## Nb8Ir [I4/mmm], (100) facet, 14.5 Å film
MS1 results
density of states within about 0.2 eV of the Fermi level: 1.019 states/eV per atom

## Li3OsO4 [C2/m], (010) surface, 4.3 Å film
r2SCAN meta-GGA results
remark: not the ground state
density of states within about 0.2 eV of the Fermi level: 0.246 states/eV per atom
spin polarisation near the Fermi level: 100 %
largest spin moment on one atom: 1.112 μB

## HfTe2 [R-3m], sheet, 3 layers
MS2 results
density of states within about 0.2 eV of the Fermi level: 0.240 states/eV per atom

## HfMoSi4 [P4/mmm]
DFT-LDA results
density of states within about 0.2 eV of the Fermi level: 0.282 states/eV per atom

## Ir8Rh2Co [C2/m], (001) facet, 11.6 Å film
HISS results
density of states within about 0.2 eV of the Fermi level: 0.502 states/eV per atom
spin polarisation near the Fermi level: -5.07 %
largest spin moment on one atom: 2.426 μB

## Ba2MoO4 [I4/mmm], (001) facet, 13.5 Å film
DFT-LDA results
density of states within about 0.2 eV of the Fermi level: 0.453 states/eV per atom

## Mg2Pt3Pd8 [P-1], (010) facet, 5.9 Å film
HSE06 hybrid DFT results
density of states within about 0.2 eV of the Fermi level: 0.784 states/eV per atom

## SrRhZn [P4/nmm], (100) facet, 9.0 Å film
HSE03 results
remark: doubtful
density of states within about 0.2 eV of the Fermi level: 0.285 states/eV per atom

## Ru2Al3 [I4/mmm], (110) facet, 8.7 Å film
r2SCAN meta-GGA results
density of states within about 0.2 eV of the Fermi level: 0.427 states/eV per atom

## PdZn3 [I4/mmm], (100) facet, 5.7 Å film
GGA-PBEsol results
density of states within about 0.2 eV of the Fermi level: 0.346 states/eV per atom

## CrMoCN [P-3m1]
DFT-LDA results
density of states within about 0.2 eV of the Fermi level: 0.400 states/eV per atom

## NbPt3, (100) film, about 9 Å thick, with Pd for the outermost Pt
HSE06 hybrid DFT results
density of states within about 0.2 eV of the Fermi level: 0.540 states/eV per atom

## Pt5Ge [C2/m], (110) surface, 4.5 Å film
HSE06 hybrid DFT results
density of states within about 0.2 eV of the Fermi level: 0.711 states/eV per atom

## Ti4Fe5Ga [P4/mmm], (110) surface, 8.2 Å film
r2SCAN meta-GGA results
remark: doubtful
density of states within about 0.2 eV of the Fermi level: 0.698 states/eV per atom
spin polarisation near the Fermi level: -32.08 %
largest spin moment on one atom: 2.465 μB

## PdBiAs [P213], (001) facet, 6.3 Å film
r²SCAN+SOC results
remark: doubtful
density of states within about 0.2 eV of the Fermi level: 0.458 states/eV per atom

## KTiS2 [R3m]
DFT-LDA results
density of states within about 0.2 eV of the Fermi level: 0.748 states/eV per atom
mean Fermi velocity: 2.595 10⁵ m/s

## Sc3ZnAl3Si2 [P-62m], (10-10) facet, 5.8 Å film
HSE06 hybrid DFT results
density of states within about 0.2 eV of the Fermi level: 0.288 states/eV per atom

## Pd2In [Pnma], (010) facet, 8.4 Å film
HSE06 hybrid DFT results
density of states within about 0.2 eV of the Fermi level: 0.326 states/eV per atom

## Ta5Ru3 [P4/mmm], (110) facet, 9.0 Å film
r2SCAN meta-GGA results
density of states within about 0.2 eV of the Fermi level: 0.802 states/eV per atom

## SrRhGa [P4/nmm], (100) facet, 17.4 Å film
r2SCAN meta-GGA results
density of states within about 0.2 eV of the Fermi level: 0.463 states/eV per atom

## CoPd [P-6m2], (11-20) facet, 4.0 Å film
r2SCAN meta-GGA results
density of states within about 0.2 eV of the Fermi level: 0.897 states/eV per atom
largest spin moment on one atom: 2.320 μB

## Mg4Au2In [R-3m], (10-11) facet, 11.9 Å film
HISS results
density of states within about 0.2 eV of the Fermi level: 0.376 states/eV per atom

## TiZnBi [I4/mmm]
GGA-PBEsol results
density of states within about 0.2 eV of the Fermi level: 0.650 states/eV per atom
shear modulus (Hill average): 43.34 GPa
Young's modulus (Hill average): 109.1 GPa
elastic constant C11: 118.5 GPa
elastic constant C12: 56.42 GPa
elastic constant C13: 49.32 GPa

## Cu3Al4 [R3m], (11-20) surface, 4.1 Å film
DFT-LDA results
remark: doubtful: the cells may differ in a second way, such as a distortion that only some of them made, so their differences needn't come from the stated change
density of states within about 0.2 eV of the Fermi level: 0.389 states/eV per atom